the gas-phase dissociative electron attachment e⁻ + Si(nPr)Cl2 → Si(nPr)Cl + Cl⁻ was studied in r²SCAN-D4//ωB97X-D3(BJ) (remark: not checked against measurements), where its thermochemical reaction threshold ΔE(0 K) equals 0.15 eV. Within r²SCAN-D4//ωB97X-D3(BJ), the gas-phase dissociative ionization e⁻ + ScF2 → ScF + F⁺ + 2 e⁻ (remark: not checked against measurements) is found to have a thermochemical reaction threshold ΔE(0 K) of 24.12 eV. the dissociation of an isolated FeH(CO) molecule into Fe(CO) and H⁻ upon capture of a free electron was studied in r²SCAN-D4//ωB97X-D3(BJ) (remark: not checked against measurements; a ground state's spin is unsure), where its thermochemical reaction threshold ΔE(0 K) equals 2.43 eV. the gas-phase dissociative ionization e⁻ + InH2(NMe2) → InH(NMe2) + H⁺ + 2 e⁻ was studied in CCSD(T)//ωB97X-D3(BJ) (remark: not checked against measurements), where its thermochemical reaction threshold ΔE(0 K) equals 16.67 eV. the gas-phase dissociative electron attachment e⁻ + TiHCl3 → TiCl3 + H⁻ was studied in r²SCAN-D4//ωB97X-D3(BJ) (remark: not checked against measurements), where its thermochemical reaction threshold ΔE(0 K) equals 1.59 eV. the gas-phase ion-pair formation e⁻ + RuCp(CO)2 → Ru(CO)2⁺ + Cp⁻ + e⁻ was studied in ωB97M-V//ωB97X-D3(BJ) (remark: not checked against measurements), where its thermochemical reaction threshold ΔE(0 K) equals 9.59 eV. Within r²SCAN-D4//ωB97X-D3(BJ), the reaction MoClBr(g) + e⁻ → MoBr⁻(g) + Cl(g) (remark: not checked against measurements) is found to have a thermochemical reaction threshold ΔE(0 K) of 2.64 eV. Within B2GP-PLYP-D3(BJ)//ωB97X-D3(BJ), the dissociation of an isolated CoCl₂(OH₂) molecule into CoCl(OH₂) and Cl⁻ upon capture of a free electron (remark: not checked against measurements; spin-contaminated) is found to have a thermochemical reaction threshold ΔE(0 K) of 0.21 eV. the gas-phase dissociative ionization e⁻ + RhMeCl → RhCl + CH3⁺ + 2 e⁻ was studied in r²SCAN-D4//ωB97X-D3(BJ) (remark: not checked against measurements), where its thermochemical reaction threshold ΔE(0 K) equals 12.36 eV. the reaction YCl₃(C₂H₄)(g) + e⁻ → YCl₂(C₂H₄)⁺(g) + Cl⁻(g) + e⁻ was studied in PBE0-D3(BJ)//ωB97X-D3(BJ) (remark: not checked against measurements), where its thermochemical reaction threshold ΔE(0 K) equals 7.79 eV. Within PBE0-D3(BJ)//ωB97X-D3(BJ), the dissociation of an isolated CF₃CH₂I molecule into CF₃CHI and H⁻ upon capture of a free electron (parent molecule: 1,1,1-trifluoro-2-iodoethane) (remark: not checked against measurements) is found to have a thermochemical reaction threshold ΔE(0 K) of 3.51 eV. Within ωB97M-V//ωB97X-D3(BJ), the dissociation of an isolated HfHCl₂ molecule into HfCl₂ and H⁻ upon capture of a free electron (remark: not checked against measurements) is found to have a thermochemical reaction threshold ΔE(0 K) of 2.16 eV. Within B2GP-PLYP-D3(BJ)//ωB97X-D3(BJ), the gas-phase dissociative ionization e⁻ + MoCl2(NCMe)2 → MoCl2(NCMe) + MeCN⁺ + 2 e⁻ (NCMe: acetonitrile) (remark: not checked against measurements) is found to have a thermochemical reaction threshold ΔE(0 K) of 12.70 eV. Within ωB97M-V//ωB97X-D3(BJ), the gas-phase dissociative ionization e⁻ + MoCp(CO) → Mo(CO)⁺ + Cp + 2 e⁻ (remark: not checked against measurements; a ground state's spin is unsure) is found to have a thermochemical reaction threshold ΔE(0 K) of 10.26 eV. the gas-phase ion-pair formation e⁻ + HfF4(NHMe2) → HfF4⁻ + HNMe2⁺ + e⁻ was studied in r²SCAN-D4//ωB97X-D3(BJ) (remark: not checked against measurements), where its thermochemical reaction threshold ΔE(0 K) equals 8.69 eV. Within PBE0-D3(BJ)//ωB97X-D3(BJ), the reaction GaH₂(OH₂)(g) + e⁻ → GaH(OH₂)⁺(g) + H⁻(g) + e⁻ (remark: not checked against measurements) is found to have a thermochemical reaction threshold ΔE(0 K) of 8.47 eV.